formula	symmetry	case	theory	strain ε at the optimal simple lattice match with SrTiO3(001) [%]	MCIA on SrTiO3(001) (mismatch ≤ 2%) [Å²]
ZrCa2S4	Cmmm	substrate: SrTiO3(001)	r²SCAN+rVV10	1.2	61